Computed values

TPSS gives HfCo2 [Fd-3m] a calculated E_g of 0.00 eV.